- F3Sn (Fm-3m, no. 225), lead-for-tin substitution (site 2 of 2), 1 of 8 replaced: PBEsol substitution energy -0.37 eV
- Si3Y (I4/mmm, no. 139), lutetium-for-yttrium substitution (17-fold site), 1 of 8 replaced: r²SCAN substitution energy 0.32 eV
- rock salt magnesium selenide, vanadium-for-magnesium substitution, 1 of 16 replaced: PBEsol (remark: doubtful) theoretical widest gap near the Fermi level 1.117 eV; vs measured: undoped MgSe (zinc blende, F-43m): band gap = 4.05 eV (300 K)
- Pt2SiY (Pnma, no. 62), (100) slab, 3.6 Å slab: r²SCAN+SOC work function 4.13 eV
- Ag3AlCo2Cu2 (P4mm, no. 99): PBEsol formation energy 0.11 eV per atom
- AlTi7 (Fm-3m, no. 225), gallium-for-aluminum substitution, 1 of 4 replaced: PBEsol density of states within about 0.4 eV of the Fermi level 1.461 states/eV per atom
- NbTi (P4/nmm, no. 129), (110) slab, 6.9 Å slab: r²SCAN surface energy 2.04 J/m²
- CuInS2 (Pna21), (010) surface, 15.5 Å film: PET-OMat-S (machine-learned potential) surface energy 0.38 J/m²